Computed values

* Ca2AuZn4Ga3 (space group P-4m2): r²SCAN N_3d(E_F) of Ca in states/(eV·Ca atom) 0.45, N_5d(E_F) of Au in states/(eV·Au atom) 0.11, N_3d(E_F) of Zn in states/(eV·Zn atom) 0.014, N_4s(E_F) of Ga in states/(eV·Ga atom) 0.037, N_4p(E_F) of Ga in states/(eV·Ga atom) 0.61
* RuPt4 (space group R-3m): r²SCAN N_4d(E_F) of Ru in states/(eV·Ru atom) 1.62, N_5d(E_F) of Pt in states/(eV·Pt atom) 1.23
* Zr2Pt2Zn3 (space group C2/m): r²SCAN N_4d(E_F) of Zr in states/(eV·Zr atom) 0.89, N_5d(E_F) of Pt in states/(eV·Pt atom) 0.17, N_3d(E_F) of Zn in states/(eV·Zn atom) 0.011
* V2Rh9Zn (space group P4/mmm): r²SCAN N_3d(E_F) of V in states/(eV·V atom) 0.75, N_4d(E_F) of Rh in states/(eV·Rh atom) 0.69, N_3d(E_F) of Zn in states/(eV·Zn atom) 0.035
* RhPd6Ag (space group P4/mmm): r²SCAN N_4d(E_F) of Rh in states/(eV·Rh atom) 1.37, N_4d(E_F) of Pd in states/(eV·Pd atom) 0.91, N_4d(E_F) of Ag in states/(eV·Ag atom) 0.12
* Ba3Zn2As4 (space group C2/m): r²SCAN+rVV10 N_5d(E_F) of Ba in states/(eV·Ba atom) 0.085, N_3d(E_F) of Zn in states/(eV·Zn atom) 0.003, N_4s(E_F) of As in states/(eV·As atom) 0.008, N_4p(E_F) of As in states/(eV·As atom) 0.11
* Ti6MoZn5 (space group Cmmm): r²SCAN N_3d(E_F) of Ti in states/(eV·Ti atom) 1.31, N_4d(E_F) of Mo in states/(eV·Mo atom) 0.23, N_3d(E_F) of Zn in states/(eV·Zn atom) 0.020
* Sr2Pd3Ge4Si (space group P-4m2): r²SCAN N_4d(E_F) of Sr in states/(eV·Sr atom) 0.32, N_4d(E_F) of Pd in states/(eV·Pd atom) 0.23, N_4s(E_F) of Ge in states/(eV·Ge atom) 0.060, N_4p(E_F) of Ge in states/(eV·Ge atom) 0.41, N_3p(E_F) of Si in states/(eV·Si atom) 0.18